First-principles data

Within r2SCAN+rVV10, a (1 1 0)-oriented CdSiAsP surface (space group I2_12_12_1, no. 24) is found to have a γ_surf of 0.85 J m⁻².
Within DFT-r2SCAN, a (10-13)-oriented ScTaRe3Al surface (space group P6_3mc, no. 186) is found to have a γ_surf of 2.73 J m⁻².